First-principles data

When C3 Ga2 N6 (No. 167) is calculated with HSE06, the calculated bandgap is 3.07 eV.
We ran r²SCAN on Li2CuVSe2S2 (Pmn21) and found that its lattice thermal conductivity κa at room temperature from r2SCAN BTE calculations is 4.16 W/(m K), its lattice thermal conductivity along the b axis at room temperature (BTE, r2SCAN) is 2.32 W/(m K), its κL,c(300 K) from DFT (r2SCAN) + phonon BTE is 3.03 W/(m K), its thermal-conductivity-weighted median phonon mean free path at room temperature from r2SCAN BTE calculations is 67.8 nm, its isotropic average of the lattice thermal conductivity tensor at room temperature without isotopic disorder (phonon Boltzmann equation, r2SCAN meta-GGA) is 3.20 W/(m K) and its proportion of heat-carrying phonon scattering due to four-phonon interactions in an r2SCAN BTE calculation at room temperature is 20.6 %.
When As5 Ba1 Bi3 Ge3 O24 (No. 143) is calculated with HSE06, the E_form is -1.51 eV atom⁻¹.
When Na2 Ni1 O2 (No. 139) is calculated with r²SCAN+U, the E_form is -1.30 eV atom⁻¹.
When C2 La1 Rh1 (No. 76) is calculated with r²SCAN+rVV10, the mass density is 7.34 g cm⁻³, the decomposition energy (negative if stable) is -35 meV atom⁻¹ and the cohesive energy (E_coh) is 6.82 eV atom⁻¹.
When the (10-10) surface of Y3InCN (P63mc) is calculated with r²SCAN, the surface energy σ is 1.03 J/m^2.
We ran r²SCAN+rVV10 on RbLi2I2Br (P-4m2) and found that its shear modulus is 8 GPa and its Young's modulus is 21 GPa.
When a (01-18) slab of Sc3 Se7 Tb4 (No. 166) is calculated with r²SCAN, the surface energy σ is 0.72 J/m^2.
When a (110) slab of Ba2 O16 Te7 (No. 5) is calculated with r²SCAN, the surface energy σ is 0.24 J/m^2.
When H4 Li1 Ni2 (No. 63) is calculated with r²SCAN, the total magnetic moment per atom is 0.00 μB/atom.
We ran PBEsol on a (113) slab of Al10 Co1 Ga2 Sc2 (No. 123) (non-spin-polarized) and found that its surface energy σ is 1.39 J/m^2.
We ran Ziman's formula (on r²SCAN's electron-phonon coupling, with PBEsol's spin-orbit correction) on Ga4 Hf1 Ta4 W1 (No. 83) (spin-orbit: if heavy) and found that its temperature coefficient of the phonon-limited resistivity at room temperature (r2SCAN, with any spin-orbit correction) is 0.358 % per K.